formula & symmetry & system & method & remark & principal value of A(⁶⁹Ga) closest to zero [MHz] & ⁶⁹Ga principal hyperfine coupling constant (second largest in magnitude) [MHz] & ⁶⁹Ga principal hyperfine coupling constant (largest in magnitude) [MHz] \\
\hline
α-GaN & - & W$_{Ga}$ center, charge +2, spin 1/2, about Cs symmetry, nucleus: Ga with 4 N at 1.92 to 2.03 Å, 3.27 Å from the atom with the most spin, mean of 2 alike & HSE & the isotropic part lacks core polarization & 36.5 & 37.2 & 43.7 \\
β-Ga2O3 & C2/m & Ge on Ga's site next to Mg on Ga's site, charge +1, spin 1/2, on the Ga site with 4 O at a mean 1.84 Å and the Ga site with 6 O at a mean 2.00 Å, about C1 symmetry, nucleus: Ga with 4 O at 1.82 to 1.91 Å, 3.27 Å from the atom with the most spin & HSE & the isotropic part lacks core polarization & -38.5 & -39.8 & -40.6 \\
zinc-blende GaAs & F-43m & Hf on Ga's site, charge 0, spin 1/2, about D2 symmetry, nucleus: Ga with 4 As at 2.45 to 2.46 Å, 4.04 Å from the atom with the most spin, mean of 4 alike & HSE & the isotropic part lacks core polarization & 104 & 104 & 110 \\